Calculations on La2PdGa10 [I4/mmm] with GGA-PBEsol yield a density of states within about 0.4 eV of the Fermi level of 0.293 states/eV per atom. Calculations on a neutral Se vacancy in As3Se2 [R-3m] (35-atom cell) with DFT-LDA yield a density of states within about 0.4 eV of the Fermi level of 0.357 states/eV per atom. Calculations on a neutral Ta-on-W antisite in TaW2MoSi8 [C2/m] (36-atom cell) with r²SCAN yield a density of states within about 0.4 eV of the Fermi level of 0.209 states/eV per atom. With HISS, we obtain for a Li atom occupying a Zn lattice site in Pt9CuZn2 [P4/mmm] (1 in 8) a density of states within about 0.4 eV of the Fermi level of 0.564 states/eV per atom. With r²SCAN, we obtain for PtPd2Ge4 [R-3m] a density of states within about 0.4 eV of the Fermi level of 0.337 states/eV per atom. Calculations on Pb substituting for Ti (site 2 of 4) in Ti4Cr3N7 [I4mm] (12.5% Pb) with r²SCAN (remark: not the ground state) yield a density of states within about 0.4 eV of the Fermi level of 0.299 states/eV per atom, a spin polarisation near the Fermi level of 7.90 %, a net spin moment of the cell of 16.46 μB and a largest spin moment on one atom of 2.789 μB. Calculations on a neutral Ge-on-Si antisite defect in Ta4C2SiGe [P-6m2] (32-atom cell) with GGA-PBEsol yield a density of states within about 0.4 eV of the Fermi level of 0.345 states/eV per atom. With HISS, we obtain for NiIr2Si2 [C2/m] a density of states within about 0.4 eV of the Fermi level of 0.339 states/eV per atom.